Computed values

Within a collision-limit estimate on ωB97M-V//PBE0-D3(BJ), the gas-phase reaction BMe2(hmds) → BMe2 + hmds (hmds: bis(trimethylsilyl)amido) (remark: not checked against measurements) is found to have a log10 of an upper bound on the high-pressure rate constant in s⁻¹ (200 °C) of -37.8, a log10 of an upper bound on the high-pressure rate constant in s⁻¹ (300 °C) of -27.4 and a log10 of an upper bound on the high-pressure rate constant in s⁻¹ (400 °C) of -20.1.
the product complex of the gas-phase reaction Si(CH3)2(N(CH3)2)2 + SiH(OSiH3)3 → SiH(CH3)2(N(CH3)2) + Si(OSiH3)3(N(CH3)2) (singlet; second reactant: a molecular model of a hydride; surface modeled: silica) was studied in ωB97X-D3(BJ), where its Si-N distance (bond that the reaction forms) equals 1.70 Å and its Si-N Mayer bond order (bond that the reaction forms) equals 1.23.
Within r2SCAN+rVV10, 3R-stacked bilayer WSe₂ (AbA BcB) (-1% in-plane biaxial strain, sites labeled bottom to top, uppercase for anions and lowercase for cations) (remark: not checked against measurements) is found to have a valence band maximum relative to the vacuum above (at K) of -5.304 eV, a share of the valence band maximum on layer 1 from the bottom of 0.00 %, a share of the valence band maximum on layer 2 from the bottom of 100 %, a conduction band minimum relative to the vacuum above (at 0.55 of the way from Γ to K) of -3.709 eV, a share of the conduction band minimum on layer 1 from the bottom of 57 % and a share of the conduction band minimum on layer 2 from the bottom of 43 %.
Within r2SCAN, an O atom (neighbours Zn at 1.99 Å (which has 3 O), Zn at 2.00 Å (4 O), Zn at 2.03 Å (4 O), In at 2.10 Å (5 O); 3.02 Å from the defect) at interstitial H (charge -1; as H on metal; nearest metals Zn at 1.7 Å, Zn at 1.7 Å, In at 2.8 Å, Ga at 3.0 Å and Zn at 3.4 Å) in amorphous In-Ga-Zn oxide (In:Ga:Zn = 1:1:4) (remark: such values missed their lab check; a learned potential made the glass; usually not the lowest form at this charge) is found to have a quadrupole coupling C_Q of ¹⁷O of 2.70 MHz and a field-gradient asymmetry η of 0.48.
Within transition-state theory on ωB97M-V//r2SCAN+rVV10, the etch step (*Si)2(*SiH)Si(OH) + HCl(g) → (*Si)2(*SiH)SiCl + H2O(g) (HCl replacing OH) on Si(100)-(2×1) slab, one OH plus one H per dimer, every OH on the same row side (cell area 1.18 nm²) (remark: r2SCAN+rVV10 missed its lab check on barriers) is found to have a log10 of the rate of crossing the barrier in s⁻¹ (from the gas at 1 Torr, per free site, 25 °C) of -1.9, a log10 of the rate of crossing the barrier in s⁻¹ (from the gas at 1 Torr, per free site, 250 °C) of -0.2, a log10 of the rate of crossing the barrier in s⁻¹ (from the gas at 1 Torr, per free site, 600 °C) of 0.8, a log10 of the rate constant of crossing the barrier in s⁻¹ (from the adsorbed state, 25 °C) of 1.6, a log10 of the rate constant of crossing the barrier in s⁻¹ (from the adsorbed state, 250 °C) of 6.2 and a log10 of the rate constant of crossing the barrier in s⁻¹ (from the adsorbed state, 600 °C) of 8.6.
Within HSE06, Ti_ad on free-standing ML 2H-MoS₂ is found to have a highest stable charge of 2 e and a lowest stable charge of 0.00 e.
Within PBE0-D3(BJ)//ωB97X-D3(BJ), the gas-phase ion-pair formation e⁻ + ScCp3 → ScCp2⁺ + Cp⁻ + e⁻ (remark: not checked against measurements) is found to have a thermochemical threshold energy at 0 K of 6.33 eV.
Within PBE0-D3(BJ)//ωB97X-D3(BJ), gaseous NiCpH (name: (cyclopentadienyl)hydridonickel) (remark: not checked against measurements) is found to have a vertical ionization energy of 8.41 eV, an adiabatic ionization energy (the cation is rearranged) of 7.03 eV and an anion vertical detachment energy of 1.44 eV.